At the PET-MAD-S 1.6 (machine-learned potential) level, orthorhombic ordered W₀.₅Mo₀.₅ [Cmmm] shows a volume of 16 Å³ per atom. According to LDA, the (11-20) surface of NaNCO [R3m] (3.5 Å film) has an electron affinity of 1.9 eV. At the r²SCAN level, the (100) face of tetragonal NbNiAl₂ intermetallic [I-4m2] (slab thickness = 3.8 Å) (remark: doubtful) shows a density of states within about 0.2 eV of the Fermi level of 0.485 states/eV per atom. According to PBE, hexagonal mercury sulfide(10-10) surface [P6₃mc] (slab thickness = 11.0 Å) has a mean distance to the nearest neighbour of 2.506 Å, a distance between the film's outermost nuclei of 10.49 Å and a shortest distance between two atoms of 2.428 Å. At the rev-vdW-DF2 level, a two-dimensional structure of WSeTe shows a theoretical widest gap near the Fermi level of 1.312 eV and a theoretical gap between filled and empty levels of 1.312 eV. At the LDA level, rutile germania(100) surface (slab thickness = 13.3 Å) shows an electron affinity of 6.7 eV. At the PBEsol level, PdSeS [Pca21] (remark: doubtful) shows a density of states within about 0.4 eV of the Fermi level of 0.173 states/eV per atom. At the PBE0@PBE level, tetragonal Zn₆Te₄SSe [P-4m2] shows a theoretical band gap of 2.7 eV. At the PBE+D3(BJ) level, orthorhombic cadmium antimonide(010) surface [Pbca] (slab thickness = 12.2 Å) shows an electron affinity of 3.8 eV. At the PBE level, the (110) face of cubic niobium nickel silicide (NbNiSi) [F-43m] (slab thickness = 8.0 Å) shows a work function of 4.6 eV. According to r²SCAN, TaNbVN3 [P3] has a density of states within about 0.4 eV of the Fermi level of 0.197 states/eV per atom. According to PBEsol, Cl substituting for O in a sheet of YOI (1 in 8) has a work function of 2.9 eV. At the r²SCAN level, the (100) face of tetragonal strontium copper antimonide (SrCu₂Sb₂) [P4/nmm] (slab thickness = 4.5 Å) shows a surface energy of 0.6 J/m². At the r²SCAN level, orthorhombic niobium(V) oxide [Pmmn] shows a theoretical band gap of 2.8 eV. As measured, Nb2O5 (U3O8 type) has a band gap of 3.3 eV. At the PET-OMAD-S (machine-learned potential) level, Sc4InN5 [I4/mmm] shows a bulk modulus of 195 GPa. At the CHGNet 0.3.0 (machine-learned potential) level, rhombohedral indium(III) oxide(0001) surface (slab thickness = 7.4 Å) shows a surface energy of 0.8 J/m². At the PBE level, a (0001)-oriented slab of lanthanum chloride (with a thickness of about 9 Å) shows a lattice constant a of 7.593 Å, a mean distance to the nearest neighbour of 2.813 Å and a height between the outermost atoms of 7.052 Å. According to PBE, a neutral missing nitrogen atom (v_N) (site 1 of 4) in monoclinic ordered Ga₀.₅Al₀.₅N [Cm] (biaxially strained by -3.6% in the (100) plane ({0001} in hexagonal notation), cell of 32 atoms) has a mean outward shift of the defect site's first shell of neighbours of -0.058 Å and a largest shift of a host atom of 0.149 Å. At the r²SCAN level, a substitutional carbon impurity at the nitrogen site (C_N) (site 5 of 8) in monoclinic ordered In₀.₃₇₅Ga₀.₂₅Al₀.₃₇₅N [Pm] (12.5% C-doped) (remark: doubtful) shows a net spin moment of the cell of 0.104 μB and a largest spin moment on one atom of 0.058 μB. At the PBEsol level, NaCl-type strontium selenide(110) surface (slab thickness = 15.4 Å) shows a surface energy of 0.8 J/m². At the PET-OMat-S (machine-learned potential) level, a substitutional iron impurity at the chromium site (Fe_Cr) in hexagonal strontium chromium nitride (Sr₃CrN₃) [P6₃/m] (1 out of 4) shows a substitution energy of 1.3 eV. According to PBEsol, monoclinic platinum germanide (Pt₃Ge) [C2/m] has a shortest distance between two atoms of 2.445 Å. At the PBEsol level, a substitutional gold impurity at the nickel site (Au_Ni) in tetragonal nickel cobalt sulfide [I4₁/amd] (1 out of 4) shows a substitution energy of 1.4 eV. At the PBE level, chalcopyrite lithium indium telluride shows a theoretical widest gap near the Fermi level of 1.513 eV and a theoretical gap between filled and empty levels of 1.513 eV. Experiment gives it a band gap of 1.46 eV (chalcopyrite).